First-principles data

| Formula | Space group | System | Method | Mean atomic volume [A^3/atom] |
|---|---|---|---|---|
| Cd3ZnSe4 | Cm | -1% biaxial strain in the (010) plane | SevenNet-0 (machine-learned potential) | 28.1 |
| Ti2NF2Cl | Pmmm | -3% uniaxial strain along [010] | PBEsol | 12.9 |